First-principles data

compound  symmetry  system  theory  remark  result
AlN  -  Ga atom occupying an Al lattice site neighboring interstitial H, charge -1, Cs symmetry, atom: the defect's H, with 3 Al as neighbours  DFT-r2SCAN  -  Einstein frequency along the stiffest axis (all other atoms fixed) 1685 cm^-1; single-atom vibrational frequency along the axis of intermediate stiffness with all other atoms frozen 1679 cm^-1; single-atom vibrational frequency in the softest direction with all other atoms frozen 1358 cm^-1
diamond cubic Si  Fd-3m  Au on Si's site next to interstitial Li, charge -2, C3v symmetry, atom: the defect's Li, with 1 Au and 9 Si as neighbours  DFT-r2SCAN  -  Einstein frequency along the stiffest axis (all other atoms fixed) 474 cm^-1; single-atom vibrational frequency along the axis of intermediate stiffness with all other atoms frozen 382 cm^-1; single-atom vibrational frequency in the softest direction with all other atoms frozen 379 cm^-1; highest local vibrational mode (LVM) frequency with only this atom allowed to move (64-site supercell, single-k-point sampling) 470 cm^-1
m-ZrO<sub>2</sub>  -  Cl atom occupying an O lattice site neighboring a Si atom occupying a Zr lattice site, charge +1, at a 3-fold site of O, C1 symmetry, atom: the defect's Si, with 5 O and 1 Cl as neighbours  DFT-r2SCAN  -  Einstein frequency along the stiffest axis (all other atoms fixed) 528 cm^-1; single-atom vibrational frequency along the axis of intermediate stiffness with all other atoms frozen 464 cm^-1; single-atom vibrational frequency in the softest direction with all other atoms frozen 446 cm^-1
α-Al2O3  R-3c  C on Al's site next to C on Al's site, charge +4, Ci symmetry, atom: the other of the defect's two C, with 3 O as neighbours  DFT-r2SCAN  -  Einstein frequency along the stiffest axis (all other atoms fixed) 1299 cm^-1; single-atom vibrational frequency along the axis of intermediate stiffness with all other atoms frozen 1155 cm^-1; single-atom vibrational frequency in the softest direction with all other atoms frozen 739 cm^-1
2H-MoS2  P63/mmc  N on S's site next to a vacancy of S, 2H polytype, at the measured lattice, charge -1, C3v symmetry, atom: the defect's N, with 3 Mo as neighbours  DFT-r2SCAN  -  Einstein frequency along the stiffest axis (all other atoms fixed) 639 cm^-1; single-atom vibrational frequency along the axis of intermediate stiffness with all other atoms frozen 633 cm^-1; single-atom vibrational frequency in the softest direction with all other atoms frozen 407 cm^-1
cubic Y<sub>2</sub>O<sub>3</sub>  -  interstitial H neighboring an O interstitial, charge +1, C1 symmetry, atom: the defect's O, with 1 O and 3 Y as neighbours  DFT-r2SCAN  the structure may be metastable in r2SCAN  Einstein frequency along the stiffest axis (all other atoms fixed) 662 cm^-1; single-atom vibrational frequency along the axis of intermediate stiffness with all other atoms frozen 519 cm^-1; single-atom vibrational frequency in the softest direction with all other atoms frozen 311 cm^-1
3C-SiC  F-43m  B atom occupying a Si lattice site neighboring a C-site vacancy, 3C polytype, charge +1, C3v symmetry, atom: the defect's B, with 3 C as neighbours  DFT-r2SCAN  -  Einstein frequency along the stiffest axis (all other atoms fixed) 748 cm^-1; single-atom vibrational frequency along the axis of intermediate stiffness with all other atoms frozen 746 cm^-1; single-atom vibrational frequency in the softest direction with all other atoms frozen 605 cm^-1
AlAs  -  Be atom occupying an Al lattice site neighboring a Si atom occupying an Al lattice site, charge 0, Cs symmetry, atom: the defect's Si, with 4 As as neighbours  DFT-r2SCAN  -  Einstein frequency along the stiffest axis (all other atoms fixed) 345 cm^-1; single-atom vibrational frequency along the axis of intermediate stiffness with all other atoms frozen 339 cm^-1; single-atom vibrational frequency in the softest direction with all other atoms frozen 336 cm^-1
Ge  -  Sn at a substitutional site neighboring interstitial H, at the measured lattice, charge -1, C3v symmetry, atom: the defect's H, with 1 Ge as neighbours  DFT-r2SCAN  the cell may be too small  Einstein frequency along the stiffest axis (all other atoms fixed) 1419 cm^-1; single-atom vibrational frequency along the axis of intermediate stiffness with all other atoms frozen 726 cm^-1; single-atom vibrational frequency in the softest direction with all other atoms frozen 726 cm^-1
beta-Ga2O3  C2/m  Be on Ga's site next to Si on Ga's site, charge 0, at a 4-fold site of Ga, C1 symmetry, atom: the defect's Si, with 4 O as neighbours  DFT-r2SCAN  -  Einstein frequency along the stiffest axis (all other atoms fixed) 657 cm^-1; single-atom vibrational frequency along the axis of intermediate stiffness with all other atoms frozen 630 cm^-1; single-atom vibrational frequency in the softest direction with all other atoms frozen 586 cm^-1
GaN  -  P atom occupying a N lattice site neighboring a N interstitial, charge 0, Cs symmetry, atom: the defect's N, with 1 P and 3 Ga as neighbours  DFT-r2SCAN  -  Einstein frequency along the stiffest axis (all other atoms fixed) 851 cm^-1; single-atom vibrational frequency along the axis of intermediate stiffness with all other atoms frozen 718 cm^-1; single-atom vibrational frequency in the softest direction with all other atoms frozen 390 cm^-1
h-BN  P63/mmc  Al on B's site next to C on B's site, at the measured lattice, charge 0, C1 symmetry, atom: the defect's C, with 3 N as neighbours  DFT-r2SCAN  -  Einstein frequency along the stiffest axis (all other atoms fixed) 1165 cm^-1; single-atom vibrational frequency along the axis of intermediate stiffness with all other atoms frozen 1088 cm^-1; single-atom vibrational frequency in the softest direction with all other atoms frozen 314 cm^-1
bixbyite In<sub>2</sub>O<sub>3</sub>  -  Al atom occupying an In lattice site neighboring a N atom occupying an O lattice site, charge 0, C1 symmetry, atom: the defect's N, with 1 Al, 3 In and 2 O as neighbours  DFT-r2SCAN  -  Einstein frequency along the stiffest axis (all other atoms fixed) 578 cm^-1; single-atom vibrational frequency along the axis of intermediate stiffness with all other atoms frozen 441 cm^-1; single-atom vibrational frequency in the softest direction with all other atoms frozen 382 cm^-1
HfZrO4  Pc  Al on Hf's site, polar orthorhombic phase, Hf and Zr in alternate (001) planes, charge -1, C1 symmetry, atom: the defect's Al, with 6 O as neighbours  RPBE at r2SCAN's lattice  -  highest local vibrational mode (LVM) frequency with only this atom allowed to move (96-site supercell, single-k-point sampling) 352 cm^-1
zircon-type HfSiO<sub>4</sub>  -  B atom occupying a Si lattice site neighboring a Si-on-Hf antisite, charge -1, Cs symmetry, atom: the defect's B, with 4 O as neighbours  DFT-r2SCAN  -  Einstein frequency along the stiffest axis (all other atoms fixed) 881 cm^-1; single-atom vibrational frequency along the axis of intermediate stiffness with all other atoms frozen 852 cm^-1; single-atom vibrational frequency in the softest direction with all other atoms frozen 640 cm^-1
ZnO  -  Al atom occupying a Zn lattice site neighboring a Li atom occupying a Zn lattice site, charge 0, Cs symmetry, atom: the defect's Li, with 4 O as neighbours  DFT-r2SCAN  -  Einstein frequency along the stiffest axis (all other atoms fixed) 462 cm^-1; single-atom vibrational frequency along the axis of intermediate stiffness with all other atoms frozen 452 cm^-1; single-atom vibrational frequency in the softest direction with all other atoms frozen 376 cm^-1
rhombohedral LaAlO3  R-3c  N on O's site next to N on O's site, charge 0, C1 symmetry, atom: the other of the defect's two N, with 1 N, 1 Al and 2 La as neighbours  DFT-r2SCAN  -  Einstein frequency along the stiffest axis (all other atoms fixed) 655 cm^-1; single-atom vibrational frequency along the axis of intermediate stiffness with all other atoms frozen 512 cm^-1; single-atom vibrational frequency in the softest direction with all other atoms frozen 406 cm^-1
C  Fd-3m  C interstitial, charge -1, D2 but nearly D2d symmetry, atom: the defect's C, with 3 C as neighbours  DFT-r2SCAN  -  Einstein frequency along the stiffest axis (all other atoms fixed) 1514 cm^-1; single-atom vibrational frequency along the axis of intermediate stiffness with all other atoms frozen 1294 cm^-1; single-atom vibrational frequency in the softest direction with all other atoms frozen 414 cm^-1
GaSb  -  Be atom occupying a Ga lattice site neighboring a Ga-on-Sb antisite, charge -1, C3v symmetry, atom: the defect's Be, with 3 Sb as neighbours  DFT-r2SCAN  -  Einstein frequency along the stiffest axis (all other atoms fixed) 496 cm^-1; single-atom vibrational frequency along the axis of intermediate stiffness with all other atoms frozen 496 cm^-1; single-atom vibrational frequency in the softest direction with all other atoms frozen 244 cm^-1
cubic Sc2O3  Ia-3  Al on Sc's site next to Al on Sc's site, charge +1, C1 symmetry, atom: the defect's Al with the shorter distance to its nearest O, with 5 O as neighbours  HSE06 at r2SCAN's lattice  -  Einstein frequency along the stiffest axis (all other atoms fixed) 440 cm^-1
2H-WSe<sub>2</sub>  -  O atom occupying a Se lattice site neighboring interstitial H, 2H polytype, at the measured lattice, charge +1, C3v symmetry, atom: the defect's H, with 1 O as neighbours  DFT-r2SCAN  -  Einstein frequency along the stiffest axis (all other atoms fixed) 3517 cm^-1; single-atom vibrational frequency along the axis of intermediate stiffness with all other atoms frozen 762 cm^-1; single-atom vibrational frequency in the softest direction with all other atoms frozen 760 cm^-1
polar orthorhombic HfO<sub>2</sub>  Pca2<sub>1</sub>  Si atom occupying a Hf lattice site neighboring a Ta atom occupying a Hf lattice site, charge -1, C1 symmetry, atom: the defect's Si, with 3 O as neighbours  HSE06 at r2SCAN's lattice  -  Einstein frequency along the stiffest axis (all other atoms fixed) 439 cm^-1